Computed values

crystal; case; functional; remark; binding energy (positive if bound) relative to interstitial F 5.3 Å into the amorphous SiO2 (Fermi level at the VBM of Si0.75Ge0.25) [eV]; binding energy (positive if bound) relative to interstitial F 5.3 Å into the amorphous SiO2 (Fermi level at mid-gap of Si0.75Ge0.25) [eV]; binding energy (positive if bound) relative to interstitial F 5.3 Å into the amorphous SiO2 (Fermi level at the CBM of Si0.75Ge0.25) [eV]
an O dangling bond (backed by one Si) with added F near the interface of SiO2 on Si0.75Ge0.25(001) strained to Si; 5.4 Å into the amorphous SiO2 from interface 1; r²SCAN; "one site in one model; the site was built around H, so may be tight; a lower structure may be missing; the passivant doesn't stay bonded at the defect; the defect moves or rebonds away from this site; not checked against measurements"; -0.64; -0.92; -1.21